r2SCAN with semicore states gives an O atom (bonded to 4 In at 2.07 to 2.41 Å) in amorphous InGaZnO4 (cooled at 270 K/ps) (defect-free, quenched sample 7) (remark: such values missed their lab check; a learned potential made the glass) a C_Q (e²qQ/h) of ¹⁷O of -3.04 MHz.